Computed values

compound	symmetry	theory	result	observed
caesium tantalate	C2/m, monoclinic	HSE06	calculated energy band gap 5.04 eV	-
In₄FeMnO₈	F4̄3m, cubic	r2SCAN+U	E_f -1.86 eV atom⁻¹	-
FeMoB₃	Cmcm, orthorhombic	r²SCAN	largest site-resolved magnetic moment 1.56 μB; spontaneous magnetization 0.00 T; absolute value of the spin polarization at EF 0.0 %; energy gain of the FM state over the most stable alternative spin configuration -54 meV per magnetic atom	-
Au₃Rb₃P₂	R3̄m, rhombohedral	r2SCAN+rVV10	total magnetic moment per atom 0.00 μB/atom	-
Cu₄KAsSe	R3m, rhombohedral	LDA	ρ 6.32 g/cc; DOS at EF 0.236 per eV per atom	-
potassium aurate(III)	Pmmm, orthorhombic	r²SCAN	E_f -0.91 eV atom⁻¹	-
cesium titanium(IV) chloride	Fm3̄m, cubic	r²SCAN	E_f -2.16 eV atom⁻¹	formation enthalpy = -1797 kJ/mol
FeK₂IO₆	P3̄1c, trigonal	r²SCAN	V/N 14.6 Å^3/atom	-
cubic tricesium hexafluoroaluminate	-	r²SCAN	ρ 4.51 g/cc; crystal binding energy relative to isolated atoms 4.50 eV atom⁻¹	-
MnCsF₄	R3̄, rhombohedral	PBE	ρ 3.52 g/cc; signed distance to the hull of all other phases (positive above) 44 meV/atom; crystal binding energy relative to isolated atoms 4.15 eV atom⁻¹	-
Pt₄Zr₃Si₄	Immm, orthorhombic	PBE	ρ 10.69 g/cc; signed distance to the hull of all other phases (positive above) 50 meV/atom; crystal binding energy relative to isolated atoms 6.39 eV atom⁻¹; DOS at EF 0.26 per eV per atom	-
HgAuPd₂	Fm3̄m, cubic	PBE	total magnetic moment per atom 0.00 μB/atom	-
CdBaSi	P6̄m2, hexagonal	PBEsol	V/N 28.8 Å^3/atom	-
Cr₂OSe₂	I4/mmm, tetragonal	r2SCAN+rVV10	ρ 5.20 g/cc; signed distance to the hull of all other phases (positive above) 117 meV/atom; crystal binding energy relative to isolated atoms 4.42 eV atom⁻¹	-
VMg₃O₄	P2₁/m, monoclinic	r²SCAN	total magnetic moment per atom 0.00 μB/atom	-
Ga₂CuLiO₄	Pc, monoclinic	r2SCANh	total magnetic moment per atom 0.00 μB/atom	-